Compound, Space group, System, Method, Remark, Calculated band gap E_g [eV], lab value
ScAgSe2, P-3m1, -, PBE0, -, 2.19, -
ordered GeSe0.25Te0.75, #6, -, GW (G₀W₀@HSE06), doubtful, 0.26, -
Pd5AuInSb, Amm2, -, HSE06, -, 0.00, -
MgHgZn2Te4, I-42m, -, PBE0, -, 2.35, -
Mg-Zr-Pd compound MgZrPd2, -, "film with its surfaces parallel to the (110) planes, thickness ≈ 9 Å, Zn substituted for the outermost Mg", LDA, -, 0.00, -
NaSnF2Br, P21/m, "(010) surface, 6.1 Å film", HSE12s, -, 4.55, -
WMo3C4, Pmn21, -, HISS, -, 0.00, -
Ir-Co compound Ir3Co, #44, "(100) facet, 4.0 Å thick", HSE06, -, 0.00, -
Ca-Pt-Al compound CaPtAl, #62, "(100) facet, 14.2 Å thick", HSE06, -, 0.00, -
Sc-Zr-Ti-Al compound ScZrTiAl, #129, -, HSE06, -, 0.00, -
PdS (palladium sulfide), #131, "(101) facet, 12.1 Å thick", HISS, -, 1.71, "PdS (P42/m): band gap = 1.6 eV (approximate, n-type)"
Pd-Cu compound Pd3Cu, #194, -, GGA-PBEsol, -, 0.00, -
Y-Pt-Au compound Y5PtAu4, #123, "(101) facet, 3.5 Å thick", HSE12s, -, 0.00, -
1T-Ta2CS2, -, -, r2SCAN+rVV10, -, 0.00, -
Ta-W compound TaW6, -, "film with its surfaces parallel to the (10-10) planes, roughly 10 Å in thickness, corresponding to a {541} face of the cubic parent", HISS, -, 0.00, -
V-Mn-Pd compound V2MnPd6, #12, "(001) facet, 7.7 Å thick", GGA-PBEsol, doubtful, 0.00, -
Ta-Pd compound Ta4Pd, #69, -, HSE06, -, 0.00, -
Ag2InBS4 (100) surface, #82, 5.5 Å thick, r²SCAN, -, 1.31, -
Sb6S4Te5, C2/m, "sheet, 1 layer", HISS+SOC, -, 0.96, -
SrCuGa2Al, I-4m2, "(100) surface, 6.3 Å film", r2SCAN+SOC, -, 0.00, -
HfTaSnSe6 (hafnium tantalum tin selenide), #8, "two-dimensional (2D) nanosheet, number of layers: 1", TM, -, 0.00, -
CsAuSe3 (cesium gold selenide), #15, "(001) facet, 3.5 Å thick", HISS+SOC, -, 3.13, -
SrIr4Ga2Ge4 (strontium iridium gallium germanide), -, "film with its surfaces parallel to the (001) planes, with a thickness of about 9 Å, orientation given in the ordered crystal's own axes", HSE06, -, 0.00, -
Pd-Cu-Ag-Sn compound Pd4CuAgSn8, #12, -, GGA-PBEsol, -, 0.00, -